DFT results

Formula; Space group; Functional; Plasma frequency [eV]; Rms Fermi velocity [×10⁵ m/s]; Resistivity times mean free path [×10⁻¹⁶ Ω m²]; Lowest plasma frequency [eV]; Highest plasma frequency [eV]; Resistivity times mean free path along best axis [×10⁻¹⁶ Ω m²]
La2MnPt3Ge4; P-4m2; r2SCAN; 3.62; 4.94; 19.9; 0.99; 4.38; 13.8
monoclinic Sc₃Rh₇As₄; C2/m; r2SCAN; 2.65; 2.78; 21.6; 1.93; 3.16; 15.7
hexagonal LaRh₆Sb₄; P-6m2; r2SCAN; 2.56; 3.05; 25.0; 2.38; 2.87; 20.5
monoclinic LaRhSi; P2₁/c; r2SCAN; 1.96; 3.25; 44.4; 1.81; 2.19; 35.9
ZrIr3Al2; P4/mmm; r2SCAN; 5.86; 8.61; 13.3; 5.84; 5.90; 12.9
orthorhombic Hf₄CuSi₃; Pmm2; r2SCAN; 3.71; 4.36; 16.2; 2.60; 4.50; 11.2
CoHf6N4; Cmcm; r2SCAN; 3.35; 4.24; 19.6; 2.30; 3.83; 15.1
tetragonal Ir₂PtB₂; I4/mmm; r2SCAN; 6.49; 6.89; 8.57; 1.68; 7.86; 5.88